DFT results

Si(100)-(2×1), with one Br on each dimer atom, band of the Si-Br stretch of Br bonded to Si (mixed with the motion of the slab's own bonds; 8 modes per cell), 1.2 nm² cell
functional: r2SCAN+rVV10
mean length of the bonds involved in the stretch: 2.220 Å
Cartesian force constant of the bonded pair projected onto the bond axis: 12.0 eV/Å²

β-Si3N4(0001) covered with NH2 (6.0 nm⁻²) and NH (6.0 nm⁻²), band of the antisymmetric N-H stretch of weakly hydrogen-bonded NH2 bonded to Hf and Si (one mode per cell) at the reacting site before the step N-HfCl3* + NH3 → N-HfCl2(NH2)* + HCl (earlier: HfCl4 binds at N-H and loses Cl as HCl), 1.5 nm² cell
functional: rev-vdW-DF2
mean length of the bonds involved in the stretch: 1.023 Å

α-cristobalite SiO2(101) slab bearing 4.9 single silanols (≡Si-OH) per square nanometer of surface, band of the C-O stretch of CO bonded to Mo (the higher in wavenumber of 2 such; one mode per cell) at the reacting site after the step Mo(CO)6 → Mo(CO)5* + CO, 1.6 nm² cell
functional: PBEsol
remark: the product may have lower forms
mean length of the bonds involved in the stretch: 1.156 Å

pristine m-HfO2(-111) surface, band of the Si-O stretch of O bonded to two Hf and Si (mixed with the skeletal bend at Si bonded to three C and O; one mode per cell) at the reacting site after the step SiMe3(NMe2) → SiMe3* + NMe2*, 1.3 nm² cell
functional: rev-vdW-DF2
remark: the product may have lower forms
mean length of the bonds involved in the stretch: 1.678 Å